Task: estimate the PET-OMat-S (machine-learned potential) result for Ga2InN2Sb [Cm].
Answer: B$_0$ 89 GPa

Q: What does PBEsol give for monoclinic In$_3$GaTeSe$_2$S [Pm, monoclinic] (remark: doubtful: it relaxed to a cell whose proportions differ from the given one's by over 8%)?
A: The total (electronic + ionic) dielectric constant is 28.6.

Q: What does r2SCAN give for Y2HfAs3 [P-3m1]?
A: The cell volume per atom is 22.7 A^3/atom.

Q: What does SCAN+rVV10 give for rhombohedral HAlO$_2$ [R3m, rhombohedral]?
A: The calculated lowest direct bandgap is 6.879 eV.

Task: estimate the r2SCAN result for monoclinic GeSe$_2$O$_6$ [P2$_1$/c, monoclinic] (biaxial ε$_∥$ = -1%, (100) plane).
Answer: strain energy E$_s$ 0.712 meV/atom and average in-plane stress (tensile positive) -0.817 GPa

Task: estimate the r2SCAN result for Heusler Co$_2$MnSb [Fm-3m, cubic].
Answer: electronic density of states near the Fermi level (within about 0.2 eV) 0.195 states/eV per atom, average v$_F$ 8.206 10⁵ m/s, degree of spin polarisation around E$_F$ 99.79 % and maximum local spin moment 3.667 μB

Q: What does HSE06 give for hexagonal intermetallic TaIrCo [P6$_3$/mmc, hexagonal] (remark: without LO-TO splitting)?
A: The highest phonon wavenumber at q = 0 (without LO–TO splitting) is 246 cm⁻¹.

Q: What does HISS give for Zr2VC3 [I4/mmm] (on the lattice of Zr2TiC3)?
A: The calculated E$_{gap}$ is 0.00 eV.